Calculated properties

Crystal	Space group	System	Theory	Remark	Result
ordered ScTe₀.₅Se₀.₅(112̄0) surface	P6₃/mmc, #194	3.9 Å film	DFT (r2SCAN)	-	mean density of states in a window of roughly ±0.4 eV centred on E_F 0.752 states/eV per atom
GaNiPtRh(110) surface	F4̄3m, #216	4.2 Å film	DFT (r2SCAN)	doubtful	workfunction 4.86 eV
Cu₄AgCo	P4mm, #99	-	DFT (r2SCAN)	-	ΔE_f 0.13 eV per atom
Mg3La3Ir2Au	P31m	neutral Mg interstitial, 27-atom cell, from the pure elements	DFT (PBEsol)	-	energy of formation 2.61 eV
Ag₄PtNb	P2/m, #10	-	DFT (r2SCAN)	-	computed bandgap energy 0.00 eV
BiSnIn₃	P1̄, #2	-	vdW-DF2	-	mean density of states in a window of roughly ±0.4 eV centred on E_F 0.442 states/eV per atom
SnAg₂Te₃	Cmc2₁, #36	-	PET-OMat-S (machine-learned potential)	-	ΔE_f -0.15 eV per atom
Ga₄Mn	R3̄m, #166	point defect Ta_Mn, 1 in 6	DFT (PBEsol)	-	mean density of states in a window of roughly ±0.4 eV centred on E_F 0.338 states/eV per atom; electron spin polarization in an energy window around E_F 6.34 %; total magnetization of the cell 0.638 μB; maximum local spin moment 0.831 μB
InGa2TeSSe	Cm	-	rev-vdW-DF2	-	V/N 27.8 Å³/atom
six-layer hexagonal RuBaO₃	-	point defect S_O (site 2 of 2), 1 in 18	r²SCAN+D3(BJ)-ATM	-	substitutional energy 3.07 eV
Mo₂Ta₂SSe₆I	Cm, #8	middle pair	r²SCAN+D3(BJ)	-	pair interaction energy E_int (negative values indicate attraction) 0.103 eV
PtBaP₂	P2/m, #10	neutral point defect V_Ba, 32-atom cell, from the pure elements	DFT (PBEsol)	-	energy of formation 3.42 eV
Ni₂HfTe₃	C2/m, #12	-	DFT (r2SCAN)	-	mean density of states in a window of roughly ±0.4 eV centred on E_F 0.776 states/eV per atom
Al₅Rh	I4/mcm, #140	neutral point defect V_Al (9-fold site), 48-atom cell	DFT (r2SCAN)	-	average outward relaxation of the first-neighbor shell around the defect -0.056 Å; largest displacement of a host atom 0.624 Å
In₂Hf	P4/mmm, #123	point defect Sn_In, 1 in 16	DFT (r2SCAN)	-	lattice parameter along the a axis 3.124 Å; c 7.239 Å; mean distance between the dopant and its 9 nearest neighbours 3.087 Å; volume change per atom 0.288 %
Y2HfN3	P-3m1	neutral C interstitial, 24-atom cell, from the pure elements	MACE-MPA-0 (machine-learned potential)	-	energy of formation 3.77 eV